MgGeN2 (R3m) by DFT-LDA (remark: doubtful; without LO-TO splitting) => highest Γ-point phonon frequency 838 1/cm
L10 NiFe (P4/mmm), -1.5% (001) biaxial strain by EAM (force field) (remark: without LO-TO splitting) => highest Γ-point phonon frequency 501 1/cm
GaBP2 (P3m1), +1% biaxial strain in the (0001) plane by SevenNet-0 (machine-learned potential) (remark: without LO-TO splitting) => highest Γ-point phonon frequency 599 1/cm
ordered In0.5Ga0.5Sb (P3m1), under uniaxial strain of -1% in the [11-20] direction by PBE+D3 (remark: without LO-TO splitting) => highest Γ-point phonon frequency 220 1/cm
cubic SrZrO3 by PET-OMAD-S (machine-learned potential) (remark: without LO-TO splitting) => highest Γ-point phonon frequency 555 1/cm
SrAgAs (P63/mmc), +1.2% uniaxial strain along [1-100] by MACE-MPA-0 (machine-learned potential) (remark: without LO-TO splitting) => highest Γ-point phonon frequency 164 1/cm
ordered In0.5Ga0.5N (P3m1), under 8 GPa pressure by PET-MAD-S 1.6 (machine-learned potential) (remark: without LO-TO splitting) => highest Γ-point phonon frequency 701 1/cm
cubic WO3, +2.4% (001) biaxial strain by r2SCAN meta-GGA (remark: without LO-TO splitting) => highest Γ-point phonon frequency 577 1/cm